non-crystalline Ga-Zn oxide of metal composition Ga:Zn = 1:2, 84 O atoms, quenched structure 6, no defects by r2SCAN meta-GGA (remark: not checked against measurements; a learned potential made the glass) → atom-to-atom spread (1σ) of the initial-state O 1s shift 0.38 eV, lowest initial-state O 1s BE shift relative to the site average -0.70 eV, largest positive deviation of the initial-state O 1s core-electron binding energy (CEBE) from its mean over the atoms 0.89 eV
non-crystalline In-Ga oxide of metal composition In:Ga = 1:1, 108 O atoms, quenched structure 8, no defects by r2SCAN meta-GGA (remark: not checked against measurements; a learned potential made the glass) → atom-to-atom spread (1σ) of the initial-state O 1s shift 0.37 eV, lowest initial-state O 1s BE shift relative to the site average -0.91 eV, largest positive deviation of the initial-state O 1s core-electron binding energy (CEBE) from its mean over the atoms 0.91 eV